First-principles data

Formula, System, Theory, Remark, Reaction enthalpy at 298 K [eV]
reaction Ir(C2H4)2(acac)(g) + 1/6 Zn(C2H5)2(g) → Ir(s) + 1/6 Zn(g) + 2 C2H4(g) + 11/6 C2H2(g) + 2 CO(g) + 5/2 H2(g), acac: acetylacetonate, CCSD(T) with measured sublimation enthalpies, -, 5.91
"deposition of solid Mo from gaseous MoO2I2 and H2 by MoO2I2 + 3 H2 → Mo + 2 H2O + 2 HI, with all other species gaseous", -, CCSD(T) with measured sublimation enthalpies, -, -0.52
the reaction RhCp(CO)2(g) + 5 O2(g) → Rh(s) + 5 CO2(g) + 2 CO(g) + 5/2 H2(g), -, ωB97M-V with measured sublimation enthalpies, this method missed its lab check, -20.94
the reaction TaF5(g) + 5 AlCl3(g) + 5/2 H2(g) → Ta(s) + 5 AlCl2F(g) + 5 HCl(g), -, CCSD(T) with measured sublimation enthalpies, -, 3.81
the reaction Ru(cymene)(chd)(g) + 7 HCOOH(g) → Ru(s) + 14 CO(g) + 9 CH4(g), "chd: 1,3-cyclohexadiene, cymene: p-cymene", ωB97M(2) with measured sublimation enthalpies, the same calculation in ωB97M-V missed its lab check, 3.45
reaction Sc(Me-amd)3(g) + 3 Al(C2H5)3(g) → Al3Sc(s) + 3 CH3CHNCH3(g) + 9 C2H4(g) + 3 HCN(g) + 6 H2(g), "Me-amd: N,N'-dimethylacetamidinate", ωB97M(2) with measured sublimation enthalpies and rev-vdW-DF2's formation energy of the solid, the same calculation in ωB97M-V missed its lab check, 14.55
the reaction 2 Al(CH3CH(CH2)CH3)3(g) + Ir(C2H4)2Cp(g) → IrAl(s) + AlCp(g) + 6 CH3C(CH2)CH3(g) + 2 C2H4(g) + 3 H2(g), -, ωB97M(2) with measured sublimation enthalpies and rev-vdW-DF2's formation energy of the solid, the same calculation in ωB97M-V missed its lab check, 3.73
reaction Pt(acac)2(g) + SiH3CH3(g) → PtSi(s) + 2 CH3C(O)CHCCH2(g) + HCHO(g) + 2 H2(g) + H2O(g), acac: acetylacetonate, CCSD(T) with measured sublimation enthalpies and rev-vdW-DF2's formation energy of the solid, -, 2.04